Calculated properties

Ba2TiSnS6 [P4mm], -0.8% biaxial strain in the (001) plane by GGA-PBEsol => average DOS within approximately ±0.2 eV of the Fermi level 0.247 states/eV per atom
MgCu2TiTe4 [Amm2] by N12 (remark: doubtful: it includes the strain energy of another functional's geometry) => ΔE relative to the I-42m configuration 47.59 meV/atom
ZrRu2Sn [Fm-3m] by PET-OMat-S (machine-learned potential) => isotropic aggregate VP 5.656 km/s, vt (polycrystal) 3.171 km/s, Debye temperature ΘD from the average sound velocity 409.3 K
TaSe5 [Cmcm], -1% biaxial strain in the (100) plane by optB88-vdW => average DOS within approximately ±0.4 eV of the Fermi level 0.365 states/eV per atom
ordered CrTa0.5Nb0.5C2 [Imma], Imma order with 62% unlike pairs by r²SCAN (remark: not the ground state) => net spin moment 0.59 μB/atom
CH4N2Se [P-421m], +3% biaxial strain in the (001) plane by DFT-LDA => calculated bandgap energy 3.21 eV
MoRe2B4 [Immm] by SCAN+rVV10 => average DOS within approximately ±0.2 eV of the Fermi level 0.431 states/eV per atom
SrTa2Nb2O11 [Cm] by GGA-PBEsol (remark: doubtful) => directionally averaged hole effective mass (harmonic mean) 3.583 m_0
RuSi2 [P4/mmm] by DFT-LDA => Debye temperature ΘD from the average sound velocity 565.0 K
CsRb2RhO4 [I-4m2] by PBEsol+SOC => net spin moment 0.25 μB/atom
Ta5Sb [Cmmm] by HISS+SOC => calculated bandgap energy 0.00 eV
zinc-blende BeSe [F-43m], -3% biaxial strain in the (111) plane, other dimensions held by PET-OMat-S+D3(BJ) (machine-learned potential) => ΔE vs. the undeformed cell 20.93 meV/atom, half-trace of the in-plane stress tensor (compression negative) -7.146 GPa